Within transition-state theory on RPBE with PBEsol's prefactor, a single Ru adatom on the Cu(111) surface whose outermost layer is one-quarter Cr (remark: not checked against measurements; the program warned about an electronic state; functionals disagree on its spin; the added element's arrangement is assumed; the prefactor is assumed, and may be tenfold off) is found to have a kex per path, adatom ↔ surface atom (T = 25 °C) of 5.3e-07 s⁻¹, a kex per path, adatom ↔ surface atom (T = 100 °C) of 0.0028 s⁻¹, a kex per path, adatom ↔ surface atom (T = 250 °C) of 48 s⁻¹ and a kex per path, adatom ↔ surface atom (T = 400 °C) of 11000 s⁻¹. a single Nb atom adsorbed on Rh(100) was studied in transition-state theory on RPBE with r2SCAN+rVV10's prefactor (remark: the same calculation in r2SCAN+rVV10 missed its lab check on barriers; the adatom is metastable, as it's lower once it enters or rearranges the surface; the prefactor is assumed, and may be tenfold off), where its kex per path, adatom ↔ surface atom (T = 25 °C) equals 1e-05 s⁻¹, its kex per path, adatom ↔ surface atom (T = 100 °C) equals 0.031 s⁻¹, its kex per path, adatom ↔ surface atom (T = 250 °C) equals 290 s⁻¹ and its kex per path, adatom ↔ surface atom (T = 400 °C) equals 47000 s⁻¹.